Relaxed structures from a DFT study of P at the coincidence interface of Ru(0001) with Ti(0001)

They can include metastable forms and reference structures, such as a clean host or a free molecule. Learned potentials proposed many of the starting structures, and made any amorphous part.

A periodic cell (PRu96Ti52), relaxed in r2SCAN with the first 29 atoms held:
149
Lattice="10.8168 0 0 -5.4084 9.3676 0 -5.4084 3.1225 21.8611" pbc="T T T"
Ti -4.581 6.018 18.827
Ti 5.49 3.174 18.908
Ti -2.504 3.744 18.884
Ti 0.239 4.628 18.886
Ti 3.228 5.356 18.884
Ti -1.746 6.794 18.908
Ti 1.175 7.486 18.897
Ti -6.671 8.085 18.908
Ti -3.651 8.953 18.884
Ti -0.779 9.666 18.897
Ti -8.731 10.269 18.897
Ti -5.787 10.888 18.886
Ti -2.787 11.906 18.886
Ru 3.575 4.398 21.034
Ru -4.574 4.484 21.018
Ru -1.848 4.523 21.034
Ru -5.912 6.779 21.018
Ru -3.257 6.791 21.018
Ru -0.455 6.775 21.002
Ru 2.245 6.794 21.012
Ru -4.653 9.132 21.034
Ru -1.913 9.085 21.012
Ru 0.827 9.14 21.046
Ru -7.3 9.213 21.002
Ru -0.58 11.433 21.002
Ru -8.667 11.541 21.012
Ru 0.93 4.431 21.095
Ru -3.303 11.407 21.095
Ru -5.962 11.584 21.095
Ru -0.516 2.114 1.322
Ru 2.191 2.118 1.317
Ru 4.916 2.121 1.339
Ru 7.622 2.127 1.344
Ru 3.556 4.443 1.308
Ru -1.859 4.482 1.31
Ru 0.836 4.463 1.323
Ru 6.265 4.46 1.305
Ru -3.227 6.818 1.311
Ru -0.528 6.819 1.339
Ru 2.187 6.777 1.348
Ru 4.884 6.789 1.309
Ru -4.595 9.141 1.312
Ru 3.533 9.124 1.34
Ru -1.887 9.158 1.346
Ru 0.836 9.143 1.362
Ru 0.846 1.338 3.429
Ru 3.547 1.345 3.433
Ru 6.262 1.346 3.448
Ru 8.966 1.337 3.437
Ru -0.507 3.681 3.426
Ru 2.2 3.682 3.429
Ru 4.909 3.687 3.424
Ru 7.614 3.688 3.433
Ru -1.867 6.025 3.426
Ru 0.841 6.018 3.438
Ru 3.552 6.014 3.428
Ru 6.254 6.026 3.435
Ru -3.225 8.369 3.432
Ru 4.902 8.361 3.428
Ru -0.517 8.368 3.455
Ru 2.201 8.355 3.455
Ru -0.497 2.122 5.584
Ru 2.208 2.118 5.579
Ru 4.908 2.114 5.579
Ru 7.613 2.118 5.588
Ru -1.847 4.462 5.576
Ru 0.857 4.46 5.576
Ru 3.557 4.473 5.57
Ru 6.261 4.463 5.561
Ru -3.19 6.808 5.574
Ru -0.494 6.802 5.577
Ru 2.209 6.812 5.596
Ru 4.906 6.821 5.578
Ru -1.848 9.145 5.588
Ru 0.853 9.147 5.584
Ru -4.553 9.157 5.592
Ru 3.557 9.156 5.589
Ru 0.861 1.35 7.71
Ru 3.575 1.325 7.692
Ru 6.251 1.346 7.706
Ru -1.851 1.359 7.712
Ru -3.202 3.683 7.688
Ru -0.502 3.685 7.679
Ru 2.24 3.688 7.675
Ru 4.9 3.678 7.659
Ru -4.547 6.045 7.657
Ru -1.829 6.011 7.689
Ru 0.877 6.036 7.701
Ru 3.576 6.045 7.694
Ru -0.487 8.348 7.719
Ru -5.901 8.398 7.712
Ru -3.193 8.36 7.695
Ru 2.217 8.378 7.72
Ru 6.199 4.505 9.713
Ru -0.473 2.132 9.844
Ru 2.266 2.135 9.802
Ru 0.908 4.435 9.763
Ru -3.167 6.734 9.836
Ru 5.006 6.891 9.843
Ru -1.835 9.099 9.848
Ru 0.865 9.158 9.839
Ru 4.876 2.145 9.899
Ru 7.568 2.145 9.852
Ru -1.875 4.444 9.884
Ru 3.558 4.513 9.855
Ru -0.47 6.768 9.855
Ru 2.251 6.848 9.891
Ru -4.474 9.211 9.882
Ru 3.549 9.203 9.868
P -0.359 3.897 11.672
Ti 1.446 5.654 11.93
Ti -2.067 2.119 12.034
Ti 3.697 3.49 12.037
Ti -4.209 4.213 11.971
Ti 4.263 6.315 11.995
Ti -3.604 7.59 11.992
Ti -0.443 7.992 11.999
Ti -5.802 9.148 11.965
Ti 0.515 10.784 12.014
Ti 1.074 2.107 12.058
Ti 2.323 8.518 12.082
Ti -2.217 10.099 12.061
Ti -1.846 5.608 12.171
Ti 0.236 4.401 14.098
Ti -4.608 6.012 14.224
Ti 5.342 3.142 14.29
Ti -2.661 3.81 14.327
Ti 3.203 5.242 14.318
Ti 1.104 7.297 14.294
Ti -6.696 8.076 14.319
Ti -3.875 9.039 14.333
Ti 2.051 10.315 14.319
Ti -5.938 10.937 14.346
Ti 2.528 2.414 14.41
Ti -1.806 6.973 14.382
Ti -0.739 9.616 14.356
Ti -1.3 5.087 16.512
Ti 0.762 2.892 16.58
Ti 3.783 3.623 16.624
Ti -4.184 4.356 16.575
Ti 1.577 5.688 16.575
Ti -6.296 6.445 16.569
Ti -3.435 7.256 16.573
Ti -0.436 7.954 16.647
Ti 2.445 8.615 16.588
Ti -5.48 9.335 16.61
Ti -2.519 10.066 16.604
Ti 0.406 10.866 16.629
Ti -7.51 11.544 16.618

A periodic cell (PRu95Ti52), relaxed in r2SCAN with the first 29 atoms held:
148
Lattice="10.8168 0 0 -5.4084 9.3676 0 -5.4084 3.1225 21.8611" pbc="T T T"
Ti -4.581 6.018 18.827
Ti 5.49 3.174 18.908
Ti -2.504 3.744 18.884
Ti 0.239 4.628 18.886
Ti 3.228 5.356 18.884
Ti -1.746 6.794 18.908
Ti 1.175 7.486 18.897
Ti -6.671 8.085 18.908
Ti -3.651 8.953 18.884
Ti -0.779 9.666 18.897
Ti -8.731 10.269 18.897
Ti -5.787 10.888 18.886
Ti -2.787 11.906 18.886
Ru 3.575 4.398 21.034
Ru -4.574 4.484 21.018
Ru -1.848 4.523 21.034
Ru -5.912 6.779 21.018
Ru -3.257 6.791 21.018
Ru -0.455 6.775 21.002
Ru 2.245 6.794 21.012
Ru -4.653 9.132 21.034
Ru -1.913 9.085 21.012
Ru 0.827 9.14 21.046
Ru -7.3 9.213 21.002
Ru -0.58 11.433 21.002
Ru -8.667 11.541 21.012
Ru 0.93 4.431 21.095
Ru -3.303 11.407 21.095
Ru -5.962 11.584 21.095
Ru -0.536 2.099 1.32
Ru 2.169 2.099 1.325
Ru 4.89 2.102 1.342
Ru 7.6 2.11 1.345
Ru 0.81 4.442 1.32
Ru 3.529 4.424 1.32
Ru 6.238 4.443 1.312
Ru -1.882 4.462 1.316
Ru -3.252 6.799 1.308
Ru -0.553 6.802 1.338
Ru 2.161 6.758 1.346
Ru 4.86 6.766 1.31
Ru -4.618 9.123 1.321
Ru -1.909 9.144 1.347
Ru 3.51 9.107 1.338
Ru 0.809 9.13 1.362
Ru 0.8 1.308 3.436
Ru 3.509 1.314 3.446
Ru 8.925 1.313 3.438
Ru 2.149 3.646 3.434
Ru -0.553 3.65 3.439
Ru 4.86 3.651 3.423
Ru 7.577 3.658 3.431
Ru -1.903 5.989 3.421
Ru 0.786 5.983 3.433
Ru 3.506 5.975 3.431
Ru 6.213 5.989 3.449
Ru -3.262 8.34 3.426
Ru 2.152 8.329 3.438
Ru 4.862 8.325 3.423
Ru 6.22 1.318 3.462
Ru -0.559 8.337 3.46
Ru -0.554 2.076 5.593
Ru 2.143 2.069 5.588
Ru 4.842 2.077 5.604
Ru 7.56 2.085 5.607
Ru -1.907 4.411 5.604
Ru 0.789 4.416 5.591
Ru 3.486 4.391 5.565
Ru 6.194 4.405 5.564
Ru -3.246 6.766 5.557
Ru -0.559 6.751 5.599
Ru 2.118 6.778 5.559
Ru 4.847 6.756 5.566
Ru -4.601 9.104 5.574
Ru -1.912 9.097 5.599
Ru 0.79 9.107 5.59
Ru 3.481 9.12 5.556
P -4.348 5.825 7.494
Ru 3.383 5.926 7.594
Ru -5.982 8.401 7.612
Ru -1.911 1.27 7.712
Ru 0.795 1.251 7.712
Ru 3.477 1.26 7.719
Ru 6.192 1.289 7.719
Ru -3.287 3.638 7.731
Ru -0.571 3.62 7.722
Ru 2.129 3.603 7.71
Ru 4.808 3.631 7.725
Ru -1.889 5.947 7.745
Ru 0.81 5.977 7.701
Ru -3.267 8.297 7.71
Ru -0.555 8.291 7.727
Ru 2.15 8.326 7.693
Ru 5.059 6.574 9.292
Ru 4.773 1.999 9.846
Ru 0.807 9.086 9.841
Ru -0.529 2.046 9.866
Ru 2.106 2.025 9.915
Ru 7.557 2.025 9.884
Ru -1.907 4.296 9.914
Ru 0.775 4.375 9.866
Ru 3.42 4.469 9.857
Ru -0.48 6.706 9.924
Ru 2.245 6.798 9.861
Ru -4.588 8.943 9.927
Ru -1.892 8.99 9.876
Ru 3.594 9.054 9.871
Ru 6.086 4.275 10.045
Ru -3.282 6.57 9.953
Ti 4.744 6.683 11.662
Ti -1.904 2.264 12.011
Ti 0.992 3.092 12.031
Ti 4.019 3.688 12.009
Ti -1.131 5.269 12
Ti 1.736 5.892 11.992
Ti -3.139 7.55 12.032
Ti -0.288 8.119 12.005
Ti 2.527 8.766 11.992
Ti -5.287 9.62 12.036
Ti -2.332 10.307 11.973
Ti 0.604 10.976 11.964
Ti -3.901 4.527 12.113
Ti 3.459 5.436 14.227
Ti -6.558 8.251 14.225
Ti 2.581 2.551 14.31
Ti -2.343 3.939 14.338
Ti 0.507 4.692 14.335
Ti -4.515 6.174 14.27
Ti -1.568 6.832 14.305
Ti 1.331 7.569 14.322
Ti -3.619 9.054 14.332
Ti -0.73 9.745 14.262
Ti 2.186 10.447 14.289
Ti -5.714 11.182 14.345
Ti 5.513 3.199 14.351
Ti -6.221 6.539 16.534
Ti 0.874 2.941 16.636
Ti 3.819 3.712 16.572
Ti -4.077 4.396 16.561
Ti -1.218 5.145 16.594
Ti 1.726 5.806 16.591
Ti -3.285 7.292 16.568
Ti -0.394 8.001 16.614
Ti 2.569 8.708 16.604
Ti -5.386 9.372 16.574
Ti -2.438 10.19 16.602
Ti 0.476 10.853 16.613
Ti -7.437 11.589 16.614

A slab (PRu96Ti52, net moment 12.5 μB), relaxed in r2SCAN with the first 29 atoms held:
149
Lattice="10.8168 0 0 -5.4084 9.3676 0 0 0 32.56" pbc="T T F"
Ti 4.628 0.299 13.322
Ti 7.493 0.902 13.322
Ti -0.381 1.521 13.312
Ti 2.62 2.539 13.312
Ti 5.489 3.175 13.334
Ti 8.312 3.745 13.309
Ti 0.238 4.629 13.312
Ti 3.227 5.357 13.309
Ti 6.235 6.019 13.253
Ti -1.747 6.795 13.334
Ti 1.174 7.487 13.322
Ti 4.145 8.086 13.334
Ti -3.652 8.955 13.309
Ru 4.827 2.066 15.428
Ru 7.557 2.175 15.438
Ru 6.242 4.485 15.444
Ru -3.258 6.792 15.444
Ru -0.456 6.776 15.428
Ru 2.244 6.795 15.438
Ru 4.903 6.78 15.444
Ru -1.915 9.086 15.438
Ru 3.516 9.214 15.428
Ru 2.104 2.04 15.521
Ru -0.555 2.217 15.521
Ru 0.929 4.432 15.521
Ru 3.573 4.399 15.46
Ru -1.849 4.524 15.46
Ru -4.655 9.133 15.46
Ru 0.826 9.141 15.472
P 5.566 5.368 4.953
Ti 3.914 3.819 6.323
Ti -3.546 6.988 6.266
Ti -0.024 0.054 6.498
Ti 5.759 1.446 6.538
Ti 0.86 2.952 6.513
Ti -1.205 4.992 6.515
Ti 1.628 5.769 6.51
Ti -0.492 7.918 6.529
Ti 2.378 8.716 6.548
Ti 2.954 0.709 6.563
Ti 8.8 2.094 6.574
Ti 6.777 4.238 6.669
Ti 4.488 6.643 6.657
Ti 2.539 2.476 8.606
Ti -1.787 6.704 8.591
Ti -3.772 8.781 8.584
Ti 4.611 0.199 8.73
Ti 7.429 1.047 8.704
Ti -0.297 1.692 8.704
Ti 5.305 3.107 8.693
Ti 0.405 4.61 8.718
Ti 3.269 5.249 8.687
Ti 6.231 6.033 8.746
Ti 1.245 7.41 8.678
Ti 4.091 8.336 8.726
Ti 8.432 3.804 8.752
Ti 2.865 0.767 11.016
Ti 3.776 3.625 11.008
Ti 6.676 4.282 10.991
Ti -1.304 5.112 11.032
Ti 4.51 6.491 10.988
Ti -3.311 7.271 10.988
Ti 5.419 9.312 11.032
Ti 5.826 1.472 11.069
Ti 8.781 2.138 11.053
Ti 0.845 2.913 11.069
Ti 1.65 5.773 11.065
Ti -0.445 7.902 11.053
Ti 2.459 8.661 11.062
Ru 2.172 0.527 17.63
Ru 4.87 0.539 17.597
Ru 7.576 0.572 17.596
Ru 10.276 0.572 17.624
Ru 0.825 2.897 17.648
Ru 3.521 2.876 17.625
Ru 6.21 2.894 17.599
Ru 8.915 2.914 17.63
Ru -0.505 5.242 17.625
Ru 2.203 5.25 17.631
Ru 4.882 5.237 17.608
Ru 7.587 5.24 17.608
Ru -1.865 7.561 17.598
Ru 0.844 7.58 17.596
Ru 3.538 7.603 17.598
Ru 6.231 7.581 17.608
Ru -0.539 2.12 19.728
Ru 2.179 2.103 19.728
Ru 4.882 2.107 19.71
Ru 7.574 2.121 19.715
Ru -1.88 4.468 19.72
Ru 0.834 4.466 19.728
Ru 3.538 4.452 19.719
Ru 6.234 4.457 19.716
Ru -3.231 6.8 19.716
Ru -0.52 6.805 19.71
Ru 2.186 6.807 19.715
Ru 4.88 6.8 19.715
Ru -4.593 9.136 19.72
Ru -1.878 9.129 19.714
Ru 0.825 9.141 19.712
Ru 3.521 9.145 19.71
Ru 2.174 0.552 21.87
Ru 4.878 0.553 21.863
Ru 7.582 0.558 21.863
Ru 10.287 0.556 21.87
Ru 0.823 2.897 21.864
Ru 3.527 2.896 21.87
Ru 6.228 2.899 21.87
Ru 8.934 2.899 21.87
Ru -0.527 5.239 21.87
Ru 2.179 5.24 21.87
Ru 4.88 5.24 21.87
Ru 7.583 5.239 21.87
Ru -1.881 7.578 21.87
Ru 0.826 7.582 21.863
Ru 3.53 7.583 21.87
Ru 6.233 7.58 21.871
Ru -0.53 2.116 24.012
Ru 2.175 2.115 24.012
Ru 4.88 2.114 24.008
Ru 7.582 2.116 24.009
Ru -1.88 4.459 24.013
Ru 0.824 4.458 24.012
Ru 3.528 4.456 24.013
Ru 6.232 4.458 24.013
Ru -3.233 6.8 24.013
Ru -0.528 6.801 24.008
Ru 2.176 6.801 24.01
Ru 4.879 6.799 24.013
Ru -4.587 9.142 24.013
Ru -1.881 9.141 24.01
Ru 0.823 9.142 24.009
Ru 3.525 9.142 24.008
Ru 2.174 0.555 26.055
Ru 4.882 0.555 26.055
Ru 7.583 0.554 26.055
Ru 10.287 0.555 26.056
Ru 0.824 2.897 26.054
Ru 3.528 2.896 26.056
Ru 6.234 2.895 26.056
Ru 8.937 2.898 26.055
Ru -0.527 5.24 26.056
Ru 2.176 5.238 26.055
Ru 4.881 5.238 26.056
Ru 7.585 5.24 26.056
Ru -1.88 7.583 26.056
Ru 0.823 7.583 26.055
Ru 3.526 7.58 26.056
Ru 6.23 7.581 26.056

A slab (PRu96Ti52, net moment 12.5 μB), relaxed in r2SCAN with the first 29 atoms held:
149
Lattice="10.8168 0 0 -5.4084 9.3676 0 0 0 32.56" pbc="T T F"
Ti 4.628 0.299 13.322
Ti 7.493 0.902 13.322
Ti -0.381 1.521 13.312
Ti 2.62 2.539 13.312
Ti 5.489 3.175 13.334
Ti 8.312 3.745 13.309
Ti 0.238 4.629 13.312
Ti 3.227 5.357 13.309
Ti 6.235 6.019 13.253
Ti -1.747 6.795 13.334
Ti 1.174 7.487 13.322
Ti 4.145 8.086 13.334
Ti -3.652 8.955 13.309
Ru 4.827 2.066 15.428
Ru 7.557 2.175 15.438
Ru 6.242 4.485 15.444
Ru -3.258 6.792 15.444
Ru -0.456 6.776 15.428
Ru 2.244 6.795 15.438
Ru 4.903 6.78 15.444
Ru -1.915 9.086 15.438
Ru 3.516 9.214 15.428
Ru 2.104 2.04 15.521
Ru -0.555 2.217 15.521
Ru 0.929 4.432 15.521
Ru 3.573 4.399 15.46
Ru -1.849 4.524 15.46
Ru -4.655 9.133 15.46
Ru 0.826 9.141 15.472
P 0.569 6.798 4.966
Ti -1.079 5.251 6.325
Ti 2.272 8.434 6.283
Ti 2.791 0.797 6.549
Ti 5.799 1.485 6.516
Ti 0.758 2.888 6.532
Ti 6.681 4.393 6.503
Ti 4.605 6.424 6.516
Ti -3.367 7.211 6.5
Ti 5.322 9.35 6.523
Ti 8.774 2.129 6.56
Ti 3.782 3.54 6.554
Ti 1.768 5.679 6.695
Ti -0.519 8.086 6.655
Ti 7.46 0.858 8.604
Ti 8.357 3.897 8.592
Ti 4.023 8.142 8.592
Ti 4.489 0.395 8.742
Ti -0.37 1.639 8.728
Ti 2.424 2.499 8.708
Ti 5.495 3.137 8.68
Ti 0.301 4.522 8.716
Ti 6.228 6.06 8.701
Ti -1.72 6.68 8.68
Ti -3.752 8.851 8.666
Ti 3.431 5.244 8.757
Ti 1.216 7.477 8.759
Ti 8.721 2.181 11.018
Ti 3.82 3.599 11.031
Ti 6.69 4.331 11.012
Ti -1.313 5.089 11.009
Ti 1.635 5.728 11.022
Ti 4.532 6.497 11.027
Ti -3.33 7.263 11.034
Ti -0.472 7.945 11.036
Ti 2.509 8.662 11.029
Ti 5.373 9.284 11.018
Ti 2.848 0.769 11.051
Ti 5.852 1.453 11.059
Ti 0.818 2.9 11.087
Ru 2.172 0.527 17.63
Ru 4.87 0.539 17.596
Ru 7.577 0.572 17.596
Ru 10.275 0.572 17.624
Ru 0.825 2.897 17.648
Ru 3.521 2.876 17.625
Ru 6.209 2.894 17.598
Ru 8.915 2.914 17.631
Ru -0.506 5.242 17.625
Ru 2.203 5.249 17.631
Ru 4.881 5.237 17.608
Ru 7.586 5.24 17.608
Ru -1.866 7.561 17.598
Ru 0.843 7.579 17.597
Ru 3.538 7.603 17.598
Ru 6.231 7.582 17.608
Ru -0.54 2.12 19.728
Ru 2.179 2.103 19.728
Ru 4.882 2.107 19.71
Ru 7.574 2.121 19.715
Ru -1.88 4.468 19.72
Ru 0.834 4.466 19.728
Ru 3.538 4.452 19.72
Ru 6.234 4.457 19.715
Ru -3.231 6.8 19.716
Ru -0.521 6.805 19.71
Ru 2.187 6.807 19.714
Ru 4.88 6.8 19.716
Ru -4.593 9.136 19.72
Ru -1.878 9.129 19.714
Ru 0.824 9.141 19.712
Ru 3.52 9.145 19.71
Ru 2.174 0.552 21.87
Ru 4.878 0.553 21.863
Ru 7.581 0.558 21.863
Ru 10.287 0.556 21.87
Ru 0.823 2.897 21.864
Ru 3.527 2.896 21.87
Ru 6.228 2.899 21.87
Ru 8.933 2.899 21.87
Ru -0.528 5.239 21.87
Ru 2.178 5.24 21.87
Ru 4.88 5.24 21.87
Ru 7.582 5.239 21.87
Ru -1.881 7.578 21.87
Ru 0.826 7.582 21.863
Ru 3.53 7.583 21.87
Ru 6.232 7.58 21.871
Ru -0.53 2.116 24.012
Ru 2.175 2.115 24.012
Ru 4.88 2.114 24.008
Ru 7.582 2.116 24.009
Ru -1.881 4.459 24.013
Ru 0.823 4.458 24.012
Ru 3.528 4.456 24.013
Ru 6.231 4.458 24.013
Ru -3.234 6.8 24.014
Ru -0.529 6.801 24.008
Ru 2.175 6.8 24.01
Ru 4.879 6.799 24.014
Ru -4.587 9.142 24.013
Ru -1.881 9.141 24.01
Ru 0.823 9.142 24.009
Ru 3.525 9.142 24.008
Ru 2.174 0.555 26.055
Ru 4.882 0.555 26.055
Ru 7.583 0.554 26.055
Ru 10.287 0.555 26.056
Ru 0.824 2.897 26.054
Ru 3.528 2.896 26.056
Ru 6.234 2.896 26.056
Ru 8.936 2.898 26.056
Ru -0.527 5.24 26.056
Ru 2.176 5.238 26.056
Ru 4.881 5.238 26.056
Ru 7.585 5.24 26.056
Ru -1.88 7.584 26.056
Ru 0.822 7.583 26.055
Ru 3.525 7.58 26.056
Ru 6.23 7.581 26.056

A slab (PRu96Ti52, net moment 11.4 μB), relaxed in r2SCAN with the first 29 atoms held:
149
Lattice="10.8168 0 0 -5.4084 9.3676 0 0 0 32.56" pbc="T T F"
Ti 4.628 0.299 13.322
Ti 7.493 0.902 13.322
Ti -0.381 1.521 13.312
Ti 2.62 2.539 13.312
Ti 5.489 3.175 13.334
Ti 8.312 3.745 13.309
Ti 0.238 4.629 13.312
Ti 3.227 5.357 13.309
Ti 6.235 6.019 13.253
Ti -1.747 6.795 13.334
Ti 1.174 7.487 13.322
Ti 4.145 8.086 13.334
Ti -3.652 8.955 13.309
Ru 4.827 2.066 15.428
Ru 7.557 2.175 15.438
Ru 6.242 4.485 15.444
Ru -3.258 6.792 15.444
Ru -0.456 6.776 15.428
Ru 2.244 6.795 15.438
Ru 4.903 6.78 15.444
Ru -1.915 9.086 15.438
Ru 3.516 9.214 15.428
Ru 2.104 2.04 15.521
Ru -0.555 2.217 15.521
Ru 0.929 4.432 15.521
Ru 3.573 4.399 15.46
Ru -1.849 4.524 15.46
Ru -4.655 9.133 15.46
Ru 0.826 9.141 15.472
P 5.395 3.102 4.75
Ti -0.002 0.023 6.516
Ti 2.9 0.745 6.475
Ti 5.813 1.5 6.528
Ti 8.754 2.151 6.48
Ti 0.805 2.906 6.534
Ti 3.792 3.605 6.506
Ti 6.611 4.293 6.493
Ti -1.25 5.069 6.512
Ti 1.63 5.769 6.533
Ti 4.573 6.519 6.466
Ti -3.312 7.239 6.524
Ti -0.409 7.942 6.531
Ti 2.492 8.628 6.536
Ti 8.317 3.834 8.65
Ti 6.228 6.019 8.648
Ti 4.545 0.259 8.677
Ti 7.499 0.977 8.675
Ti -0.435 1.693 8.687
Ti 2.487 2.42 8.675
Ti 0.409 4.568 8.698
Ti 3.333 5.319 8.655
Ti -1.668 6.719 8.677
Ti 1.237 7.468 8.697
Ti 4.18 8.162 8.665
Ti -3.732 8.929 8.664
Ti 5.403 3.143 8.768
Ti 2.906 0.764 11.039
Ti 5.835 1.435 11.049
Ti 8.735 2.179 11.036
Ti 3.755 3.642 11.019
Ti 6.698 4.346 11.007
Ti -1.295 5.086 11.025
Ti 1.648 5.765 11.045
Ti 4.549 6.468 11.005
Ti -3.344 7.255 11.011
Ti 5.391 9.329 11.027
Ti 0.827 2.888 11.07
Ti -0.444 7.944 11.055
Ti 2.503 8.65 11.055
Ru 2.172 0.527 17.63
Ru 4.87 0.539 17.597
Ru 7.576 0.572 17.596
Ru 10.275 0.572 17.625
Ru 0.825 2.896 17.648
Ru 3.521 2.876 17.625
Ru 6.209 2.894 17.599
Ru 8.915 2.914 17.631
Ru -0.505 5.242 17.624
Ru 2.203 5.25 17.63
Ru 4.882 5.237 17.608
Ru 7.587 5.241 17.609
Ru -1.865 7.561 17.598
Ru 0.843 7.58 17.596
Ru 3.539 7.603 17.598
Ru 6.231 7.582 17.608
Ru -0.539 2.12 19.728
Ru 2.179 2.103 19.728
Ru 4.882 2.107 19.71
Ru 7.574 2.12 19.715
Ru -1.88 4.468 19.72
Ru 0.834 4.465 19.728
Ru 3.538 4.452 19.719
Ru 6.234 4.457 19.716
Ru -3.231 6.8 19.716
Ru -0.52 6.804 19.71
Ru 2.187 6.807 19.714
Ru 4.88 6.8 19.716
Ru -4.593 9.136 19.72
Ru -1.878 9.129 19.714
Ru 0.825 9.141 19.712
Ru 3.521 9.145 19.71
Ru 2.174 0.552 21.87
Ru 4.878 0.553 21.863
Ru 7.582 0.558 21.863
Ru 10.287 0.556 21.87
Ru 0.823 2.897 21.864
Ru 3.527 2.896 21.87
Ru 6.228 2.899 21.87
Ru 8.934 2.899 21.87
Ru -0.528 5.239 21.87
Ru 2.178 5.24 21.87
Ru 4.88 5.24 21.87
Ru 7.582 5.239 21.87
Ru -1.881 7.578 21.87
Ru 0.826 7.581 21.863
Ru 3.53 7.583 21.87
Ru 6.233 7.58 21.871
Ru -0.53 2.116 24.012
Ru 2.175 2.115 24.012
Ru 4.88 2.114 24.008
Ru 7.582 2.116 24.009
Ru -1.88 4.459 24.013
Ru 0.823 4.458 24.012
Ru 3.528 4.456 24.013
Ru 6.232 4.458 24.013
Ru -3.233 6.8 24.014
Ru -0.528 6.801 24.008
Ru 2.175 6.8 24.01
Ru 4.879 6.799 24.014
Ru -4.587 9.142 24.013
Ru -1.881 9.141 24.01
Ru 0.823 9.142 24.009
Ru 3.525 9.142 24.008
Ru 2.174 0.555 26.055
Ru 4.882 0.555 26.055
Ru 7.583 0.554 26.055
Ru 10.287 0.555 26.056
Ru 0.824 2.897 26.054
Ru 3.528 2.896 26.056
Ru 6.234 2.895 26.056
Ru 8.937 2.898 26.056
Ru -0.527 5.24 26.056
Ru 2.176 5.238 26.055
Ru 4.881 5.238 26.056
Ru 7.585 5.24 26.056
Ru -1.88 7.583 26.056
Ru 0.823 7.583 26.055
Ru 3.526 7.58 26.056
Ru 6.23 7.581 26.056
